First-principles data

| Compound | Symmetry | Case | Method | Remark | Formation energy per atom [eV/atom] | lab value |
|---|---|---|---|---|---|---|
| YScIn2AlN5 | Imm2 | - | DFT (LDA) | doubtful: it includes the strain energy of another functional's geometry | -1.1 | - |
| ZrTiO4 (zirconium titanate) | Pmma | - | DFT (PBEsol) | - | -3.3 | ZrTiO4 (Pbcn): formation enthalpy = -3.4964 eV/atom (298 K) |
| Ta3NbC4 | Pm-3m | - | PET-OMat-S (machine-learned potential) | - | -0.6 | - |
| Mo4Se5STe2 | - | atomically thin sheet | DFT (r2SCAN) | - | -0.6 | - |